Calculated properties

vacuum-separated HfO2 (110) slab containing 8 cation layers and constructed from the monoclinic structure (space group P21/c), 3 × (O → NH) per face per cell, cell area 38 Å²
functional: one-shot HSE06 on r²SCAN+rVV10 orbitals and geometries
remark: not checked against measurements
surface energy per unit area (mean of both faces, relative to the crystal and free NH3 and H2O at 0 K): 2.92 J m-2
E_form referenced to monoclinic P21/c bulk and free molecular NH3 and H2O at 0 K: 864.4 meV per cation
substitution energy relative to the clean slab, per O replaced by NH, with NH3 as reactant and H2O as by-product (negative if exothermic): 1.111 eV

AlSb [F-43m], Sb-site P, atoms exchanged with reservoirs of the pure elements
functional: r²SCAN+rVV10 with HSE06 band edges
remark: not checked against measurements
formation energy ΔE_f with the Fermi level at the center of the bandgap: -0.55 eV
stable charge state q at midgap E_F: 0.00 e

wurtzite ZnO(0001) surface hydroxylated with 5.6 OH/nm² at bridging sites, reaction Hf(NMe2)4 → Hf(NMe2)3* + NMe2* (with further changes of bonds; Hf(NMe2)4 = tetrakis(dimethylamido)hafnium), A = 1.08 nm², P = 10 Pa
functional: transition-state theory on rev-vdW-DF2//r²SCAN+rVV10
remark: this method missed its lab check on sticking probabilities; crowded by its periodic images; includes a rearrangement of the surface; other bonds change too; the polar slab has an unscreened field; the saddle may be that of another motion; with estimated vibrations
log10 of the site-normalised net rate (s⁻¹) at 150 °C, parallel reactions not considered: 4.1
log10 of the site-normalised net rate (s⁻¹) at 250 °C, parallel reactions not considered: 4.1
log10 of the site-normalised net rate (s⁻¹) at 350 °C, parallel reactions not considered: 4.0
log10 of the site-normalised net rate (s⁻¹) at 450 °C, parallel reactions not considered: 3.6

4H-SiC, Si-site Pt, h configuration on the Si sublattice, M(q = 0) = 2 μ_B, M(q = -1) = 3 μ_B
functional: DFT-r2SCAN
remark: the spin is unsure; such values missed their lab check
emission linewidth at 0 K for electron capture by the 0 charge state: 0.36 eV
emission FWHM at 0 K for hole capture in charge state -1: 0.32 eV

reaction Mo(HN(CH3)2)(N(CH3)2)2N* → Mo(N(CH3)2)2N* + HN(CH3)2* on Mo/N-terminated β-Mo2N(001)
functional: rev-vdW-DF2
remark: this method puts whole depositions too far uphill
ΔE_rxn (species adsorbed separately): -0.38 eV

reaction cyclo[C(CH3)(O)CHCHCHCH]* → (MeCp)* + O* on Rh(211)
functional: r²SCAN+rVV10//rev-vdW-DF2
remark: not checked against measurements; the slab's lower magnetic state isn't used
ΔE_rxn (species adsorbed separately): -0.91 eV

(Ca, H) co-doped anatase TiO2 (1 Ca_Ti + 2 H_i in 16 f.u.), most favorable arrangement found, no external stress
functional: DFT-PBEsol
remark: the same calculation in r2SCAN+rVV10 missed its lab check; the rutile cell can't hold a distortion that may lower it; these methods wrongly put other TiO2 phases below rutile
total energy with respect to the rutile phase: -49.9 meV per formula unit

CH2CHCC/RhAl(110) with mixed Al/Rh termination
functional: optB88-vdW//rev-vdW-DF2
remark: the same calculation in rev-vdW-DF2 missed its lab check
formation energy with CH4(g) and H2(g) as reference states: 5.40 eV